DFT results

LC-ωPBE-D3(BJ)/SMD//B3LYP-D4 run on reaction in water from reactants H3PO4 and Al(OH)2(NH2)(H2O) to products NH3 and P(O)(OH)2(OAl(OH)2(H2O)), solutes in molecular (undissociated) form, 1 M in pure water, implicit solvation only (remark: checked against only a few measurements) finished: ΔG at 25 °C = -10.0 kJ mol⁻¹
ωB97M-V/C-PCM//B3LYP-D4 run on reaction of NH2OH with Si(OH)(GeH3)3 in water to give Si(OH)(GeH3)2(ONH2) and GeH4, solutes in molecular (undissociated) form, 1 M in pure water, implicit solvation only (remark: checked against only a few measurements) finished: ΔG at 25 °C = -79.3 kJ mol⁻¹
LC-ωPBE-D3(BJ)/SMD//B3LYP-D4 run on the aqueous reaction Si(OH)3(OCH2CH3) + H3PO4 → CH3CH2OH + Si(OH)3(OP(O)(OH)2), undissociated molecules at 1 mol/L in pure water, no explicit solvent (remark: checked against only a few measurements) finished: ΔG at 25 °C = -3.3 kJ mol⁻¹
PBE0-D3(BJ)/SMD//B3LYP-D4 run on reaction of Si(CH3)3(NHSiH3) with H2O2 in water to give Si(CH3)3(OOH) and SiH3(NH2), solutes in molecular (undissociated) form, 1 M in pure water, implicit solvation only (remark: checked against only a few measurements) finished: ΔG at 25 °C = -21.9 kJ mol⁻¹
ωB97M-V/SMD//B3LYP-D4 run on reaction of SiF3(SiF3) with H2O in water to give SiHF3 and SiF3(OH), solutes in molecular (undissociated) form, 1 M in pure water, implicit solvation only (remark: checked against only a few measurements) finished: ΔG at 25 °C = -155.3 kJ mol⁻¹, ΔE_elec of reaction = -138.2 kJ mol⁻¹
LC-ωPBE-D3(BJ)/SMD//B3LYP-D4 run on the aqueous reaction H2O2 + H16Ge10 (SMILES [GeH2]1[GeH]2[GeH2][GeH]3[GeH2][GeH]1[GeH2][GeH]([GeH2]2)[GeH2]3) → H2O + H16Ge10O (SMILES [O]1[GeH2][GeH]2[GeH2][GeH]3[GeH2][GeH]1[GeH2][GeH]([GeH2]2)[GeH2]3), undissociated molecules at 1 mol/L in pure water, no explicit solvent (remark: checked against only a few measurements) finished: ΔG at 25 °C = -322.2 kJ mol⁻¹
LC-ωPBE-D3(BJ)/SMD//B3LYP-D4 run on reaction of H2O with Si(OH)3(SiH2F) in water to give SiH3F and Si(OH)4, solutes in molecular (undissociated) form, 1 M in pure water, implicit solvation only (remark: checked against only a few measurements) finished: ΔG at 25 °C = -123.5 kJ mol⁻¹
LC-ωPBE-D3(BJ)/SMD//B3LYP-D4 run on reaction of H2O2 with SiF2(OH)(CH2SiH3) in water to give H2O and SiF2(OH)(OCH2SiH3), solutes in molecular (undissociated) form, 1 M in pure water, implicit solvation only (remark: checked against only a few measurements) finished: ΔG at 25 °C = -292.7 kJ mol⁻¹